{"compound": "CrMn4Co10Ge5", "space_group": "No. 166", "method": "r²SCAN", "states at the Fermi level [per eV per atom]": 0.30}
{"compound": "Y5CoBi2", "space_group": "No. 62", "method": "r2SCAN+rVV10", "states at the Fermi level [per eV per atom]": 0.50}
{"compound": "SrLa3Rh", "space_group": "No. 194", "method": "r²SCAN", "states at the Fermi level [per eV per atom]": 1.07}
{"compound": "Cs2CaPd3F12", "space_group": "No. 166", "method": "r²SCAN", "states at the Fermi level [per eV per atom]": 0.055}
{"compound": "Ta2MnCoIr2Zn2", "space_group": "No. 115", "method": "r²SCAN", "states at the Fermi level [per eV per atom]": 0.30}
{"compound": "VMoP2", "space_group": "No. 164", "method": "r²SCAN", "states at the Fermi level [per eV per atom]": 0.45}
{"compound": "K4Ce3AgS8", "space_group": "No. 166", "method": "r2SCAN+rVV10", "states at the Fermi level [per eV per atom]": 0.91}
{"compound": "BaMg6Zn3", "space_group": "No. 11", "method": "r²SCAN", "states at the Fermi level [per eV per atom]": 0.44}